formula; space group; method; formation energy from the elements [eV per atom]
Ir3Rh3Al2; #47; HSE06; -0.51